Simulation summary

clean monoclinic HfO2(-111) surface, Cl atom (in Cl3Si; bonded to Si, and to Hf of the surface; Cl-Si 2.15 Å, Cl-surface Hf 2.93 Å) of the adsorbed product of the step SiCl3* → SiCl2* + Cl* (earlier: Si2Cl6 dissociates at its bond to SiCl3; SiCl3 = trichlorosilyl), at a coverage of 0.76/nm²; r2SCAN+rVV10 (remark: the product may have lower forms); z coordinate relative to the highest non-hydrogen atom of the slab without adsorbate: 2.0 Å
α-cristobalite SiO2(101) surface with a single-silanol density of 4.9 nm⁻², reaction O-WCl4* + N2H4 → O-WCl3(NHNH2)* + HCl (co-reactant's ligand exchange; following O-H* + WCl5 → O-WCl4* + HCl; the grafted W is bonded to one O and one OH of the surface), surface supercell of 1.63 nm²; rev-vdW-DF2//r2SCAN+rVV10 (remark: not checked against measurements); ΔE_ads before reaction (negative if bound): -1.68 eV; energy of the separated products relative to the separated reactants, at the best site found: -0.44 eV
single Co adatom on the Ru(0001) surface alloy with 25 at.% Ge in the outermost layer; RPBE (remark: not checked against measurements; the added element's arrangement is assumed); adatom migration barrier for hopping in the most favourable direction: 0.260 eV; exchange diffusion barrier with a surface atom: 0.636 eV
unsupported (011) nanosheet comprising 8 cationic layers of orthorhombic Pca21-ZrO2, c-axis polarization, per 38 Å² cell: 2 extra OH⁻ on the positive side, 2 extra H⁺ on the negative side; PBEsol on r2SCAN+rVV10 geometries (remark: not checked against measurements; includes the effect of the field from its faces' net charge; the bare film is only metastable; it may have no barrier to the lower form; only metastable); H2O uptake energy of the bare film, normalised to the number of charge pairs placed on its faces (negative if favourable): -1.590 eV